Simulation summary

With TPSS, we obtain for triclinic Sr2Al2Si2P3N3 (space group P1, no. 1) (remark: doubtful: it includes the strain energy of another functional's geometry) a formation energy of -0.92 eV per atom.
Calculations on cubic YScPtPd (space group F-43m, no. 216) with PBEsol yield a formation energy of -1.01 eV per atom.
Calculations on trigonal Ta2NbV3C3 (space group P3m1, no. 156) with LDA yield a formation energy of -0.51 eV per atom.
Calculations on rhombohedral ordered Ga0.8Al0.2As0.2P0.8 (space group R3m, no. 160) with r2SCAN yield a formation energy of -0.55 eV per atom.
With optB88-vdW, we obtain for tetragonal MgPt2In (space group I4/mmm, no. 139) a formation energy of -0.68 eV per atom.
With PET-MAD-S 1.6 (machine-learned potential), we obtain for hexagonal NaBeAs (space group P63/mmc, no. 194) a formation energy of -0.54 eV per atom.
With r2SCAN+D3(BJ), we obtain for Sb2SO6 (space group C2/c) a formation energy of -1.42 eV per atom.
With vdW-DF-cx, we obtain for orthorhombic CuAgSn8 (space group C222, no. 21) (remark: doubtful: it includes the strain energy of another functional's geometry) a formation energy of -0.04 eV per atom.
With r2SCAN, we obtain for cubic NaAg3TiSe4 (space group P-43m, no. 215) a formation energy of -0.75 eV per atom.
Calculations on tetragonal ordered Mo0.25W0.75O3 (space group P4, no. 75) with HSE06 yield a formation energy of -2.05 eV per atom.
Calculations on Cu3C (space group R-3c) with PBEsol yield a formation energy of 0.61 eV per atom.
With PBEsol, we obtain for monoclinic CGeSi (space group C2/m, no. 12) a formation energy of 0.36 eV per atom.
With LDA, we obtain for cubic Mg2AuAg (space group Fm-3m, no. 225) a formation energy of -0.47 eV per atom.
With r2SCAN+SOC, we obtain for orthorhombic In5Sn (space group Cmmm, no. 65) (remark: doubtful: it includes the strain energy of another functional's geometry) a formation energy of 0.04 eV per atom.
Calculations on HfZrPtTeS5 (space group Cm) with vdW-DF-cx (remark: doubtful: it includes the strain energy of another functional's geometry) yield a formation energy of -1.14 eV per atom.
Calculations on TiTaCo2Ge2 (space group P4mm) with PBEsol yield a formation energy of -0.55 eV per atom.